DFT results

crystal  case  functional  remark  molecular adsorption energy (negative if bound) [eV]
amorphous SiO2 with 4.1 OH per nm²  (cyclopentadienyl)tris(dimethylamido)hafnium adsorbed on a full inhibitor layer of trimethoxy(propyl)silane (bound by Si(nPr)(OMe)3 + H* → SiC5H13O2* + CH4O; 2.8 per nm²), 1.45 nm² cell  r2SCAN+rVV10  not checked against measurements; one patch of a glass that a learned potential made; the slab has a lower form  -0.69